Computed values

At the DFT (r2SCAN) level, a Rh₄HoSi₂(411) slab [Pnma, No. 62] shows a workfunction of 4.3 eV.
According to the study of a defect (r2SCAN, along one configuration coordinate), the Ga(Zr) defect in baddeleyite (ZrO₂) has a full width at half-maximum (FWHM) of the defect-related PL band at 300 K of 0.65 eV and a Huang-Rhys factor of the defect of 23.2.
According to DFT (r2SCAN), NiTiMg [P4/nmm, No. 129] has a calculated density of 4.64 g/cm³, an energy relative to competing phases of 42 meV atom⁻¹, a cohesive energy per atom of 3.90 eV atom⁻¹ and a DOS at EF of 0.86 per eV per atom.
According to DFT (r2SCAN), the Bᵢ defect in Cu₄UThSi₄ [P4/mmm, No. 123] has a B binding energy (one added atom) of -1.92 eV, a partial atomic volume of a single added B atom of 11.2 Å^3 and a net spin moment change of the simulation cell after inserting one boron atom of 0.12 μB.